| Formula | Case | Method | Remark | d(Si–Cl) at the transition state for the bond being cleaved [Å] | Magnitude of the imaginary vibrational wavenumber at the saddle point, slab kept rigid [cm⁻¹] | net QTAIM charge on the adsorbate in the transition state [e] | Zero-point energy contribution to the forward activation barrier [eV] |
|---|---|---|---|---|---|---|---|
| dissociation of adsorbed SiHCl3 into SiHCl2* and Cl* on Si-terminated NiSi2(111) bearing 5.2 CH2CHCH2 per nm² | 1.15 nm² cell | rev-vdW-DF2 | the layer has a lower arrangement that the search missed; the surface itself rearranges; the search may have missed a lower arrangement of the layer; the barrier may be too low, as DFT didn't follow the whole path | 2.61 | 119 | -0.54 | -0.05 |